## RhSn intermetallic (P2<sub>1</sub>3), uniaxial strain ε = +1% along [110]
DFT-r2SCAN results
remark: doubtful
mean density of states in a window of roughly ±0.2 eV centred on E<sub>F</sub>: 0.231 states/eV per atom

## calcium copper oxide (CaCuO<sub>2</sub>) (Cmcm), lattice fixed to that of SrCuO<sub>2</sub>
DFT-PBEsol results
mean density of states in a window of roughly ±0.2 eV centred on E<sub>F</sub>: 0.181 states/eV per atom

## scandium tantalum indium carbide (ScTaInC) (P6<sub>3</sub>mc), -1.6% biaxial strain parallel to (0001)
DFT-PBE results
mean density of states in a window of roughly ±0.2 eV centred on E<sub>F</sub>: 0.299 states/eV per atom

## Mg<sub>3</sub>Tm intermetallic (Pm-3m)
PBE+U results
mean density of states in a window of roughly ±0.2 eV centred on E<sub>F</sub>: 0.717 states/eV per atom
mean Fermi speed: 6.483 10⁵ m/s
spin polarization around the Fermi energy: 0.61 %
largest local spin magnetic moment μ<sub>spin</sub>: 1.028 μB